First-principles data

1. lanthanum copper rhodium germanide (LaCuRhGe$_{2}$) (I-4m2), (100) surface, 4.2 Å thick film: DFT (r2SCAN) N(E) within ~0.2 eV of E$_{F}$ 0.435 states/eV per atom
2. intermetallic Nb$_{2}$Co$_{3}$Ag(010) slab (Ama2), 8.3 Å thick film: DFT-PBEsol N(E) within ~0.2 eV of E$_{F}$ 1.264 states/eV per atom
3. Ti3Ru2 (P4/mmm), (101) surface, 6.0 Å film: DFT (LDA) N(E) within ~0.2 eV of E$_{F}$ 0.987 states/eV per atom
4. Sc4Pd2AgIn (R-3m), (10-10) surface, 6.8 Å film: hybrid DFT (HSE06) N(E) within ~0.2 eV of E$_{F}$ 0.505 states/eV per atom